Simulation summary

| Crystal | Symmetry | System | lab value | Method | Remark | Result |
|---|---|---|---|---|---|---|
| IrAl3 | #194 | (0001) slab, d_slab = 3.9 Å | - | LDA | - | mean density of states in a window of roughly ±0.2 eV centred on E_F 1.512 states/eV per atom |
| ScRhGe | Pnma | (010) surface, 4.1 Å film | - | r²SCAN | - | E_vac − E_F 4.10 eV |
| Mg2MnO3 | C2/m | In substituting for Mg, 1 in 8 | - | LDA | doubtful | net spin magnetic moment per cell 0.005 Bohr magnetons; maximum site-projected spin moment 4.157 Bohr magnetons |
| MgMnAu2 | - | slab model of the (110) surface, thickness ≈ 9 Å | - | PBEsol | - | a 4.521 Å; cell length b 6.393 Å; average nearest-neighbor distance 2.727 Å; thickness between the outermost atoms 6.960 Å |
| TiHf2NbO8 | #1 | neutral oxygen monovacancy (V(O)) (site 4 of 4), vs. pure elements, 36 atoms/cell | - | PBEsol | - | formation enthalpy 5.83 eV |
| Y6RuI10 | P-1 | neutral O interstitial, 34-atom cell, from the pure elements | - | MS0 | doubtful: it includes the strain energy of another functional's geometry | formation enthalpy -5.11 eV |
| MnP-type tungsten phosphide | - | boron replacing phosphorus (B(P)), sublattice concentration 1/16 | - | HSE06 | - | energy of substitution 1.06 eV |
| ZrV2Te6 | - | Bi substituting for Te (next to 2 V and 1 Zr) in a sheet, 1 in 18 | - | r²SCAN+D3(BJ)-ATM | doubtful | E_vac − E_F 5.09 eV |
| Ba2SrRuO5 | Immm | - | - | SevenNet-0 (machine-learned potential) | - | cell volume per atom 16.6 Å³/atom |
| MgV4GaC2 | #187 | - | - | r²SCAN+D3(BJ)-ATM | - | cell volume per atom 12.3 Å³/atom |
| zinc-blende AlP | F-43m | Mo substituting for Al, 1 in 27 | - | r²SCAN | doubtful: the moment doesn't fit the electron count, so bands are partly filled on this k-mesh | net spin magnetic moment per cell 2.75 Bohr magnetons; maximum site-projected spin moment 1.723 Bohr magnetons |
| Zr2Ag4Zn3 | #69 | (001) slab, d_slab = 20.1 Å | - | PBEsol | - | surface formation energy 1.36 J m⁻² |
| ordered HgSe0.125Te0.875 | #111 | gallium replacing mercury (Ga(Hg)) (next to 1 Se and 3 Te), Ga doping level: 12.5% | - | r²SCAN | - | a 6.535 Å; cell length c 12.93 Å; average distance from the dopant site to its 4 nearest neighbors 2.629 Å; volume change per atom -0.665 % |
| ScSeS | P-1 | (010) surface, 9.6 Å film | - | r²SCAN+SOC | - | ionization potential (IP) 5.86 eV |
| potassium sodium niobate | #123 | - | K0.5Na0.5NbO3 (alloy, Amm2): density 4.46 g/cm³ (hot-pressed, dense ceramic) | HSE06 | - | ρ 4.615 g/cc; average nearest-neighbor distance 2.140 Å; K–neighbour distance averaged over the 12 closest atoms 2.805 Å; Na–neighbour distance averaged over the 12 closest atoms 2.788 Å |
| Zr2IrCo | R-3m | neutral Zr vacancy, 32-atom cell | - | r²SCAN+rVV10 | - | mean density of states in a window of roughly ±0.4 eV centred on E_F 0.509 states/eV per atom; spin polarization near the Fermi level 1.77 %; net spin magnetic moment per cell 0.211 Bohr magnetons; maximum site-projected spin moment 1.679 Bohr magnetons |
| L21 MnCo2Si | - | gallium replacing silicon (Ga(Si)), sublattice concentration 1/8 | - | PBEsol | - | mean density of states in a window of roughly ±0.4 eV centred on E_F 0.387 states/eV per atom; spin polarization near the Fermi level 69.23 %; net spin magnetic moment per cell 39 Bohr magnetons; maximum site-projected spin moment 2.906 Bohr magnetons |
| BaAgGa3 | #107 | (100) slab, d_slab = 6.7 Å | - | HSE06 | doubtful: it includes the strain energy of another functional's geometry | surface formation energy 0.73 J m⁻² |
| RbTlBr3 | #148 | tin replacing thallium (Sn(Tl)) (site 1 of 2), sublattice concentration 1/6 | - | PBEsol | - | energy of substitution -0.63 eV |
| MgZrIn6 | #123 | copper replacing magnesium (Cu(Mg)), sublattice concentration 1/4 | - | PBEsol | - | energy of substitution 0.95 eV |
| TaAu | - | slab model of the (101) surface, approx. thickness: 12 Å, orientation: {111} (parent cubic basis), substitution: V for outermost Ta | - | GAM | doubtful | E_vac − E_F 4.27 eV |
| Na3LuCl6 | #148 | - | - | PBEsol | - | computed maximum gap around the Fermi energy 5.319 eV; computed energy separation between the highest filled and lowest empty states 5.319 eV |
| NbIr2Cu | #139 | (100) slab, d_slab = 3.9 Å | - | r²SCAN | - | computed bandgap energy 0.00 eV |
| B20 nickel monosilicide | - | tin replacing silicon (Sn(Si)), Sn doping level: 12.5% | - | vdW-DF3-opt2 | - | mean density of states in a window of roughly ±0.4 eV centred on E_F 0.377 states/eV per atom |
| WRu3 | #139 | - | - | r²SCAN | - | mean density of states in a window of roughly ±0.2 eV centred on E_F 0.801 states/eV per atom |
| Cs2GeCl4Br2 | #139 | - | - | AM05 | without LO-TO splitting | highest-frequency Γ mode without LO–TO splitting 293 cm-1 |
| HfNi3Ge2 | #194 | neutral hafnium monovacancy (V(Hf)), vs. pure elements, 36 atoms/cell | - | PBEsol | - | formation enthalpy 3.18 eV |
| LaRh6Ge4 | P-6m2 | neutral N interstitial, 33-atom cell, from the pure elements | - | r²SCAN | - | formation enthalpy 2.25 eV |
| Y6MoSb2 | P-62m | (10-10) surface, 21.0 Å film | - | r²SCAN | - | mean density of states in a window of roughly ±0.2 eV centred on E_F 0.675 states/eV per atom |
| Zr3TiAu4In8 | I4/mmm | - | - | PBEsol | - | formation energy per atom -0.39 eV atom⁻¹ |
| Mo3IrPt2 | #10 | (100) slab, d_slab = 9.7 Å | - | r²SCAN+D3(BJ) | - | E_vac − E_F 5.09 eV |
| KAgSe | #129 | - | - | r²SCAN | - | polycrystalline shear modulus in the Voigt-Reuss-Hill approximation 14.00 GPa; E_Hill 36.61 GPa; elastic tensor component C11 57.93 GPa; elastic tensor component C12 13.02 GPa; elastic tensor component C13 23.63 GPa; elastic tensor component C33 49.44 GPa |